DFT results

According to r2SCAN+rVV10, Cl₆In₂LaRb (space group R3) has an energy separation ΔE to the next valence band of 0.22 eV.